Compound; Symmetry; Method; Epl of the lowest plasmon mode (best-conducting or average polarization) [eV]
In8Te; I4/mmm; r2SCAN, for the best-conducting or the mean polarisation; 11.36